Calculated properties

Calculations on gaseous GeMe2(CF3) (name: dimethyl(trifluoromethyl)germanium) with binary-encounter-Bethe (BEB) theory on G0W0 levels//ωB97X-D3(BJ) (remark: not checked against measurements) yield a total electron-impact ionization cross section at 70 eV of 14.2 Å², a total electron-impact ionization cross section at 100 eV of 14.3 Å², a total electron-impact ionization cross section at 200 eV of 11.9 Å², a total electron-impact ionization cross section at 500 eV of 7.34 Å² and a total electron-impact ionization cross section at 1000 eV of 4.54 Å². With r²SCAN on HSE06 geometries, we obtain for a tantalum substitutional on hafnium in ferroelectric orthorhombic hafnia (charge -1, spin 1, about C1 symmetry, nucleus: O with 2 Hf at 2.01 to 2.07 Å and 1 Ta at 2.18 Å, 2.18 Å from the atom with the most spin) (remark: the electron may be partly the host's own; in a test radical the isotropic part was over 25% off the all-electron value) an isotropic ¹⁷O hyperfine coupling a of -2.81 MHz and an axial ¹⁷O hyperfine coupling b (A∥ = a + 2b) of 1.15 MHz. Calculations on vacancy-mediated iron diffusion in nickel disilicide (space group Fm3̄m, cubic) (on Ni's site, paired with a vacancy of Ni, rich limits set by the pure elements or spontaneous vacancies, ignoring other compounds) with PBEsol on r²SCAN geometries (remark: the same calculation in r2SCAN missed its lab check; diffusion in real samples may be far faster) yield an activation energy of diffusion with equilibrium vacancies (Ni-rich) of 6.90 eV and an activation energy of diffusion with equilibrium vacancies (Si-rich) of 5.55 eV. Calculations on the breakup of Ir(acac)* into adsorbed Ir and adsorbed acac on Ir(100) (acac: acetylacetonate) with harmonic transition-state theory on optB88-vdW//rev-vdW-DF2 (remark: the same calculation in rev-vdW-DF2 missed its lab check on barriers; no saddle was found on the path) yield a log10 of the forward rate constant in s⁻¹ (200 °C) of 6.2, a log10 of the forward rate constant in s⁻¹ (300 °C) of 7.7, a log10 of the forward rate constant in s⁻¹ (400 °C) of 8.7 and a log10 of the backward rate constant in s⁻¹ (300 °C, per site at unit coverages) of 8.4. Calculations on the bond-breaking step CH₃CH₂I* → CH₂CH₂I* + hydrogen adatom on molybdenum (110) with a preadsorbed CH₂CHCHCH₂ density of 1.8 nm⁻² (1.12 nm² cell) with harmonic transition-state theory on rev-vdW-DF2 (remark: this method missed its lab check on clean surfaces' barriers; the layer has a lower arrangement that the search missed; the saddle is mainly another motion than the bond's breaking; further bonds break past the saddle) yield a log10 of the forward rate constant in s⁻¹ (200 °C) of 12.0, a log10 of the forward rate constant in s⁻¹ (300 °C) of 12.1 and a log10 of the forward rate constant in s⁻¹ (400 °C) of 12.3. With PBEsol with a finer k-mesh on r²SCAN+rVV10 geometries, we obtain for a shorted capacitor of monoclinic (P21/c) HfO₂ (001) between O-ended IrO₂(100) electrodes (8 cation planes thick, clamped to the polar phase's lattice, twofold axis a along the polar phase's long axis, rutile IrO2 strained to fit the film, abrupt single-domain model) (remark: the same calculation in HSE06 missed its lab check; the electrode is strained by up to 5.1%; an electrode reconstructed) an electron barrier (mean of both interfaces) of 2.25 eV and a hole barrier (mean of both interfaces) of 1.79 eV. Calculations on substitutional Rh at the Ru site 0.2 Å below the Ru/Si-terminated (110) surface of CsCl-type RuSi with BEEF-vdW on rescaled rev-vdW-DF2 geometries (remark: the same calculation in rev-vdW-DF2 missed its lab check on pure metals) yield a substitution energy (Rh taken from solid Rh, Ru returned to solid Ru) of -0.45 eV and a segregation energy (from the like site 4.2 Å deep, negative if this site is favored) of -0.42 eV. With optB88-vdW//rev-vdW-DF2, we obtain for the reaction ScCp2Cl* → Sc(cyclo[CCHCHCHCH])CpCl* + H* on Al/Sc-terminated Al3Sc(111) precovered with 15.3 Al per nm² (2.03 nm² cell) (remark: the same calculation in rev-vdW-DF2 missed its lab check on clean surfaces' barriers; the surface itself rearranges; the layer rearranges into a higher form than its reference, and a lower one may exist) an activation barrier from the adsorbed reactant of 1.55 eV.